Computed values

According to scalar-relativistic PBE0, an isolated pair of neutral Sc and In atoms (lowest electronic state found, relative to the separate atoms) (remark: not checked against measurements) has an interaction energy (0.3 Å apart) of 6926.8 eV, an interaction energy (0.35 Å apart) of 4665.4 eV, an interaction energy (0.4 Å apart) of 3271.4 eV, an interaction energy (0.45 Å apart) of 2367.9 eV, an interaction energy (0.5 Å apart) of 1763.6 eV and an interaction energy (0.6 Å apart) of 1013.6 eV.
According to scalar-relativistic Hartree-Fock, the isolated neutral Li–Bi diatomic system (lowest potential curve found, separated-atom asymptote set to zero) (remark: not checked against measurements; lacks spin-orbit coupling, which matters here) has an interaction energy (0.7 Å apart) of 167.0 eV, an interaction energy (0.8 Å apart) of 106.2 eV, an interaction energy (0.9 Å apart) of 68.63 eV, an interaction energy (1 Å apart) of 45.48 eV, an interaction energy (1.1 Å apart) of 30.96 eV and an interaction energy (1.2 Å apart) of 21.66 eV.
According to scalar-relativistic r2SCAN, the isolated neutral Co–Ta diatomic system (lowest potential curve found, separated-atom asymptote set to zero) (remark: not checked against measurements) has an interaction energy (0.3 Å apart) of 10741.9 eV, an interaction energy (0.35 Å apart) of 7099.8 eV, an interaction energy (0.4 Å apart) of 4783.4 eV, an interaction energy (0.45 Å apart) of 3320.7 eV, an interaction energy (0.5 Å apart) of 2371.0 eV and an interaction energy (0.6 Å apart) of 1269.6 eV.
At the scalar-relativistic MP2 level, the isolated neutral Rh–Os diatomic system (lowest potential curve found, separated-atom asymptote set to zero) (remark: not checked against measurements; lacks spin-orbit coupling, which matters here; less sure, as one determinant describes the pair poorly) shows an interaction energy (2 Å apart) of -3.429 eV and an interaction energy (2.2 Å apart) of -2.127 eV.
At the scalar-relativistic CCSD(T) level, an isolated pair of neutral Ar and Tl atoms (lowest electronic state found, relative to the separate atoms) (remark: not checked against measurements; lacks spin-orbit coupling, which matters here) shows an interaction energy (1 Å apart) of 173.4 eV, an interaction energy (1.1 Å apart) of 116.5 eV, an interaction energy (1.2 Å apart) of 79.71 eV, an interaction energy (1.3 Å apart) of 55.15 eV, an interaction energy (1.4 Å apart) of 38.43 eV and an interaction energy (1.5 Å apart) of 26.92 eV.
According to scalar-relativistic r2SCAN, the isolated neutral Rb–Sn diatomic system (lowest potential curve found, separated-atom asymptote set to zero) (remark: not checked against measurements) has an interaction energy (0.3 Å apart) of 10911.6 eV, an interaction energy (0.35 Å apart) of 7462.3 eV, an interaction energy (0.4 Å apart) of 5222.4 eV, an interaction energy (0.45 Å apart) of 3689.6 eV, an interaction energy (0.5 Å apart) of 2693.6 eV and an interaction energy (0.6 Å apart) of 1550.1 eV.
At the scalar-relativistic Hartree-Fock level, the isolated neutral Be–Mg diatomic system (lowest potential curve found, separated-atom asymptote set to zero) (remark: not checked against measurements) shows an interaction energy (0.25 Å apart) of 784.5 eV, an interaction energy (0.3 Å apart) of 561.6 eV, an interaction energy (0.35 Å apart) of 418.1 eV, an interaction energy (0.4 Å apart) of 311.1 eV, an interaction energy (0.45 Å apart) of 232.6 eV and an interaction energy (0.5 Å apart) of 175.2 eV.
According to scalar-relativistic r2SCAN, the isolated neutral Li–Te diatomic system (lowest potential curve found, separated-atom asymptote set to zero) (remark: not checked against measurements) has an interaction energy (0.8 Å apart) of 85.18 eV, an interaction energy (0.9 Å apart) of 54.43 eV, an interaction energy (1 Å apart) of 35.88 eV, an interaction energy (1.1 Å apart) of 24.30 eV, an interaction energy (1.2 Å apart) of 16.66 eV and an interaction energy (1.3 Å apart) of 11.34 eV.